Calculated properties

Crystal, Symmetry, Case, lab value, Theory, Remark, Computed band gap [eV]
AlGaAg2O4, "P-3m1, #164", -, -, HSE06@PBE, -, 2.20
(1 1 0) CoHfSi surface, "F-43m, #216", thickness t = 8.1 Å, -, DFT-PBEsol, -, 0.00
NbNaSeS, "P-6m2, #187", -, -, DFT (LDA), -, 0.53
AlInSc3N5, "I4mm, #107", -, -, DFT-PBE, -, 0.35
Al2CuIr, -, "(110)-oriented slab, around 8 angstroms thick, outermost aluminum swapped out for titanium", -, DFT-PBEsol, -, 0.00
K2NaCl3, P-3m1, "(11-20) surface, 8.6 Å film", -, HSE06@PBE, -, 5.63
AlInScN3, "Cm, #8", -, -, DFT-PBEsol, -, 1.64
(0 0 1) InSc2N3 surface, "Immm, #71", thickness t = 14.5 Å, -, DFT-PBE, -, 0.40
Tl3Br2I, "P-6m2, #187", -, -, WC, -, 1.59
(11-20) Ca2SbBr surface, "P-6m2, #187", thickness t = 10.6 Å, -, HSE06@PBE, -, 2.11
(0 1 0) Ta2O5 surface, "Cmmm, #65", thickness t = 19.5 Å, bulk Ta2O5 (phase not stated): band gap 4.0 eV, DFT (LDA), -, 0.83
GaN, -, "(110)-oriented slab, ~8 Å thick", -, HSE06@PBE, -, 2.55
InGaAl2N4, Cm, "(010) surface, 4.8 Å film", -, PBE0@PBE, -, 2.95
(0 1 0) IrTaSi surface, "Pnma, #62", thickness t = 3.8 Å, -, DFT-r2SCAN, -, 0.00
(1 1 0) PbCdPt surface, "F-43m, #216", thickness t = 4.6 Å, -, DFT-PBEsol, -, 0.00
(11-20) CdLi2SiGe2 surface, "R3m, #160", thickness t = 8.7 Å, -, DFT-PBE, -, 0.00
In2PAs, "P-4m2, #115", -, -, HSE06@PBE, -, 0.75
Cs2GeCl6, -, "(111)-oriented slab, around 11 angstroms thick, outermost cesium swapped out for silver", -, GLLB-SC, -, 3.21
HfZrS4, P2/m, -, -, PBE0+D3(BJ), -, 2.14
InSc2, "P63/mmc, #194", -, -, DFT-PBE, -, 0.00
SnTiSe4O12, "P-1, #2", -, -, B3LYP, -, 4.42
(11-20) MgCaGe2Si2 surface, "R3m, #160", thickness t = 7.7 Å, -, DFT-PBE, doubtful: the gap is so narrow that the bands may be crossed or inverted, 0.04
(1 0 0) B3Al2As5 surface, "C2, #5", thickness t = 16.5 Å, -, HSE06@PBE, -, 1.47
Ti2SrBaO6, "P4/mmm, #123", -, "Ba0.5Sr0.5TiO3 (alloy, Pm-3m): optical gap 3.05 eV (film, spin-coated at 5500 rpm on Si(100), annealed 850 C, reflectance Tauc plot)", RPBE, -, 1.83